First-principles data

interstitial B at the coincidence interface of Al3Sc(111) with two sheets of graphene, one solute atom per 0.87 nm², matched at 3:16 surface cells, rotated by 30°, graphene strained by 1.8% and 1.8% by r2SCAN+rVV10 (remark: not checked against measurements; an idealized interface, with no sites tried inside the graphene) => segregation energy from an interstitial site in bulk Al3Sc (negative if bound) (most stable site) -0.98 eV
interstitial O at the coincidence interface of Al3Sc(111) with Ta-terminated WC-type TaN(0001), one solute atom per 0.87 nm², matched at 1:4 surface cells, rotated by 0°, TaN strained by -1.6% and -1.6% by GGA-PBEsol (remark: not checked against measurements; an idealized interface, with no sites tried inside the TaN) => segregation energy from an interstitial site in bulk Al3Sc (negative if bound) (most stable site) -0.17 eV
oxygen incorporated interstitially at the coincidence phase boundary between (111)-oriented Al3Sc and (0001)-oriented ruthenium, areal solute density 1/0.87 nm⁻², commensurate 3:13 surface cells, θ = 16.1°, ε(Ru) = 2.7%, 2.7% by r²SCAN (remark: not checked against measurements; an idealized interface, with no sites tried inside the Ru) => segregation energy from an interstitial site in bulk Al3Sc (negative if bound) (most stable site) -0.55 eV